{"compound": "NiAlS2", "space_group": "I-42d", "system": "(110) surface, 7.3 Å film", "method": "mBEEF", "calculated band gap [eV]": 1.08}
{"compound": "MnPd4", "space_group": "I4/m", "system": "(110) surface plane, 12.9 Å slab", "method": "hybrid DFT (HSE06)", "remark": "not the ground state", "calculated band gap [eV]": 0.00}
{"compound": "BaSn3", "system": "film with its surfaces parallel to the (0001) planes, around 8 angstroms thick, outermost tin swapped out for germanium", "method": "DFT-LDA", "calculated band gap [eV]": 0.00}
{"compound": "LaAg3Al", "space_group": "I4mm", "method": "OFR2", "calculated band gap [eV]": 0.00}
{"compound": "Ti2Al3", "space_group": "P4/m", "system": "(110) surface plane, 8.9 Å slab", "method": "hybrid DFT (HSE06)", "calculated band gap [eV]": 0.00}
{"compound": "BaScSn", "space_group": "P4/nmm", "system": "(100) surface, 7.4 Å film", "method": "EV93", "calculated band gap [eV]": 0.00}
{"compound": "MgTiO3 (magnesium titanium trioxide)", "space_group": "P-1", "expt.": "MgTiO3 (R-3): band gap 3.7 eV (298 K)", "method": "DFT (r2SCAN)", "calculated band gap [eV]": 3.97}
{"compound": "Fe2Ge", "space_group": "I4/mmm", "system": "(110) surface plane, 10.8 Å slab", "method": "HISS", "calculated band gap [eV]": 0.00}